Calculated properties

We ran HSE06+D3(BJ) on In-site Hf (Hf_In) (6-fold site) in rhombohedral In3Se4 (#166) (1-in-12 replacement) and found that its ΔE_sub is -0.68 eV.

We ran hybrid DFT (HSE06) on La-site Ce (Ce_La) in tetragonal LaRu4B4 (#86) (1-in-4 replacement) and found that its ΔE_sub is -0.46 eV.